First-principles data

With r2SCAN, we obtain for Na2ThOs4Si2P2 [P4/nmm] a density of 9.83 g/cm³, an energy above competing phases of 21 meV/atom, a cohesive energy of 5.75 eV/atom and a states at Fermi level of 0.31 per eV per atom.

With HSE06, we obtain for Ca7La16BeSn8O48 [P1] a calculated band gap of 5.60 eV.